| compound | space group | functional | calculated min. direct gap (G0W0, incl. SOC) [eV] | calculated G₀W₀+SOC gap difference E_g(direct) − E_g(fundamental) [eV] |
|---|---|---|---|---|
| Ca5Sb2Te2 | C2/m | G0W0 from r2SCAN (with r2SCAN's spin-orbit coupling added) | 1.29 | 0.00 |